Simulation summary

Calculations on interstitial H in La2YRhO6 in P21/c (in the growth that favours it most) with r²SCAN with HSE06 band edges (remark: further charges may be stable) yield a formation energy ΔE_f with the Fermi level at the center of the bandgap of 1.83 eV.